Calculated properties

HSE06 on r2SCAN geometries predicts that Zn-site Ag at an IDB* on the (101̄0) plane in hexagonal zinc oxide (P6₃mc) (charge -1) (remark: not checked against measurements) has a segregation energy (on the site nearest the fault plane, negative if bound) of -0.128 eV.

ωB97M-V//ωB97X-D3(BJ) predicts that the gas-phase dissociative electron attachment e⁻ + MoOBr → MoO⁻ + Br (remark: not checked against measurements; a ground state's spin is unsure) has a thermochemical threshold energy at 0 K of 2.85 eV.

harmonic transition-state theory on r2SCAN+rVV10//rev-vdW-DF2 predicts that the surface reaction CH₃N(CH)CH₂_ads → CH₃N(CH)CH_ads + H_ads on IrAl(110), Al/Ir termination (remark: the same calculation in rev-vdW-DF2 missed its lab check on barriers) has a log10 of the forward rate constant in s⁻¹ (200 °C) of 4.4, a log10 of the forward rate constant in s⁻¹ (300 °C) of 5.9, a log10 of the forward rate constant in s⁻¹ (400 °C) of 6.9 and a log10 of the backward rate constant in s⁻¹ (300 °C, per site at unit coverages) of 1.0.

DD-RSH-CAM gives Cl at an interstitial site (Clᵢ) in cubic ordered In₀.₇₅Al₀.₂₅As (P4̄3m) (an ordered alloy) (remark: a lower state may be missing; this method missed its lab check) a highest stable charge of 1 e and a lowest stable charge of -1 e.

transition-state theory on ωB97M-V//r2SCAN+rVV10 gives Ge2H6 adsorbed on Ge(100)-(2×1), with one H on each dimer atom (1.28 nm² cell) (remark: not checked against measurements) a log10 of the rate constant of molecular desorption in s⁻¹ (150 °C) of 10.9, a log10 of the rate constant of molecular desorption in s⁻¹ (250 °C) of 11.9, a log10 of the rate constant of molecular desorption in s⁻¹ (350 °C) of 12.5 and a log10 of the rate constant of molecular desorption in s⁻¹ (450 °C) of 12.9.

HSE06 hybrid DFT predicts that vacancy-compensated Bi-doped Pca2₁ ZrO₂, Bi on 6.25% of cation sites and vacancies on 1.56% of O sites (stress-free, one quasi-random Zr30Bi2O63 cell, single domain, axis 1 the long one and 3 along the polarization as counted from fluorite) (remark: not checked against measurements) has a piezoelectric constant d33 of -1.3 pm/V, a piezoelectric constant d31 of -5.4 pm/V, a piezoelectric constant d32 of -2.8 pm/V, a piezoelectric constant d15 of -5.6 pm/V, a piezoelectric constant d24 of 6.9 pm/V and a piezoelectric constant d33,f of a clamped film (along c) of -3.57 pm/V.

ωB97M(2) with measured sublimation enthalpies predicts that the reaction Rh(acac)(CO)2(g) + 5 O2(g) → Rh(s) + 7 CO2(g) + 7/2 H2(g) (acac: acetylacetonate) (remark: the same calculation in ωB97M-V missed its lab check) has a reaction enthalpy at 298 K of -21.29 eV.

r2SCAN meta-GGA predicts that an O atom (bonded to 4 In; 2.69 Å from the defect) at interstitial H (charge -1; as H on metal; nearest metals In at 1.8 Å, In at 2.7 Å, In at 2.7 Å, In at 3.1 Å and In at 3.1 Å) in a-InGaZnO (In:Ga:Zn = 10:1:1) (remark: not checked against measurements; a learned potential made the glass; usually not the lowest form at this charge; without the cell's charged background, about 0.2 eV higher per unit of positive charge; with the core hole its sign may differ) has an initial-state O 1s binding-energy shift (relative to its element's mean in the defect-free film) of 0.25 eV and an initial-state O 1s binding-energy shift (relative to the same atom without the defect) of -0.01 eV.

ωB97M-V//r2SCAN+rVV10 gives 3-hexyne adsorbed on β-phase Si₃N₄(0001) covered by 6.0 OH and 6.0 NH per nm² (1.50 nm² cell) (remark: not checked against measurements; the slab has a lower form) a molecular adsorption energy (negative if bound) of -0.69 eV.

CCSD(T) with measured sublimation enthalpies predicts that the reaction Ru(C6H6)(tmm)(g) + 17/6 chd(g) → Ru(s) + 23/6 C6H6(g) + 2 C2H4(g) + 11/6 H2(g) (chd: 1,3-cyclohexadiene, tmm: trimethylenemethane) has a reaction enthalpy at 298 K of -1.61 eV.

ωB97M-V//ωB97X-D3(BJ) gives the gas-phase ligand exchange SnCl4 + Zn(C2H5)2 → Sn(C2H5)Cl3 + Zn(C2H5)Cl (remark: not checked against measurements) a reaction enthalpy at 298 K of -105.7 kJ/mol, a Gibbs energy of reaction at 100 °C and 1 bar of -110.1 kJ/mol, a Gibbs energy of reaction at 200 °C and 1 bar of -111.2 kJ/mol, a Gibbs energy of reaction at 300 °C and 1 bar of -112.2 kJ/mol and a Gibbs energy of reaction at 400 °C and 1 bar of -113.2 kJ/mol.

ωB97M-V//ωB97X-D3(BJ) predicts that gaseous Rh(OMe)2 (name: dimethoxorhodium) has a change in the cation's energy on relaxing from the neutral's geometry (the cation is rearranged) of -1.61 eV and a change in the anion's energy on relaxing from the neutral's geometry (the anion is rearranged) of -0.73 eV.

ωB97M-V//ωB97X-D3(BJ) gives bond scission of SO⁺ in vacuum leading to separated S⁺ and O (remark: not checked against measurements) a dissociation energy at 0 K of 5.49 eV.

ωB97M-V//ωB97X-D3(BJ) predicts that the gas-phase dissociation HNiPr2 → (CH3)2CHNHC(CH3)2 + H (parent molecule: diisopropylamine) (remark: not checked against measurements) has a bond dissociation energy at 0 K of 3.77 eV.

r2SCAN meta-GGA gives sulfur trapped by the copper vacancy in tetragonal copper dialuminide (I4/mcm) (S next to 5 Al and 1 Cu, one Al atom moved from its own site to a site of Cu) (remark: rough, from a coarse k-mesh) a relaxation volume of 13.9 Å³.

r2SCAN+rVV10 + harmonic transition-state theory on rescaled r2SCAN geometries and vibrations gives F interstitial migration in cubic rhodium aluminide (Pm3̄m) (under 1 bar each of HF and H2, as if the solution stayed dilute and no compound formed) (remark: not checked against measurements) a log10 of the permeability in atoms/(m s) (100 °C) of -39.2, a log10 of the permeability in atoms/(m s) (400 °C) of -13.8 and a log10 of the permeability in atoms/(m s) (800 °C) of -1.9.

B2GP-PLYP-D3(BJ)//ωB97X-D3(BJ) gives the gas-phase dissociative electron attachment e⁻ + AlCl3(NCMe) → AlCl3⁻ + MeCN (NCMe: acetonitrile) (remark: not checked against measurements) a thermochemical threshold energy at 0 K of -0.06 eV.

HSE06-D3(BJ)//r2SCAN+rVV10 with a CCSD(T) cluster correction predicts that the etch step (*Si)3Si• + HCl(g) → (*Si)3SiCl + H(g) (the dangling bond taking Cl from HCl) on Si(111), with one H on each top Si atom (1.15 nm² cell) (remark: not checked against measurements) has an adsorption energy before reaction (negative if bound) of -0.11 eV, a reaction energy (from the separated reactants to the separated products) of 0.29 eV, a reaction energy (from the separated reactants to the adsorbed products, before desorption) of 0.30 eV and a desorption energy of the gaseous product of -0.01 eV.

r2SCAN on r2SCAN+rVV10 geometries predicts that an N atom (in C6H18N3Si; bonded to 2 C and Si) of reacted SiH(NMe2)3 (split into C6H18N3Si (on Ir) and H (on Ir)) on bare Ir(111) surface (coverage 0.98 per nm²) (remark: other products may be lower; the hole is probably overscreened in this small cell) has a Bader charge of N (with the core hole, counting its charge) of -1.31 e and an adsorbate's gain of Bader electrons with the core hole (which overstates the charge transfer) of 0.72.

rev-vdW-DF2 predicts that the band of the N-H stretch of hydrogen-bonded NH bonded to two Si (the lower in wavenumber of 2 such; one mode per cell) on amorphous Si₂N₂O with surface NH₂ (1.7 nm⁻²), OH (3.4 nm⁻²) and NH (3.4 nm⁻²) (1.2 nm² cell) (remark: one small patch, and a learned potential made the glass) has a mean length of the stretching bonds of 1.029 Å.

DFT-LDA predicts that polar orthorhombic (Pca21) ZrO2 with Si on 6.25% of the cation sites ((001) film at -2% biaxial strain, one quasi-random Zr30Si2O64 cell, uniform polarization reversal through the tetragonal structure) (remark: not checked against measurements) has a switching barrier of 29.5 meV per formula unit, an energy of the reversed state relative to the start, with the dopants left in place of 12.7 meV per formula unit and a spontaneous polarization (half the charge switched along c) of 52.2 μC/cm².

r2SCAN+rVV10//rev-vdW-DF2 predicts that the reaction CH2CHCC* → CHCHCC* + H* on Mo/N-terminated β-Mo2N(001) (remark: the same calculation in rev-vdW-DF2 missed its lab check; the program warned about an electronic state) has an activation barrier from the adsorbed reactant of 0.57 eV.

rev-vdW-DF2//r2SCAN+rVV10 gives the reaction Si2H6(g) → Si2H5* + H* (dissociative adsorption; Si2H5 goes to the Ge atom and H to the Si atom) at two bonded surface atoms (bare Si and bare Ge) on otherwise hydrogen-terminated Si(110) surface (1.25 nm² cell) (remark: r2SCAN+rVV10 missed its lab check on barriers) an activation barrier (from the adsorbed state) of 0.43 eV, a transition-state energy (relative to the separated reactants) of 0.00 eV, a reverse barrier of 1.85 eV and an overall barrier (largest rise from any state to a later one) of 0.43 eV.

r2SCAN+rVV10 gives one He atom in SiO₂ (amorphous) (at one cell's bottleneck, in a ring of 7 Si and 7 O atoms, centred 2.12 Å from the nearest atom of the undisturbed glass, closest contact He to O 2.35 Å) (remark: not checked against measurements; a learned potential made the glass) a barrier to permeation (highest point of the easiest path through the glass, relative to the free gas) of 0.19 eV, a barrier to diffusion (highest point of the easiest path through the glass, relative to the lowest site) of 0.23 eV and a zero-point correction to the barrier to permeation of 0.04 eV.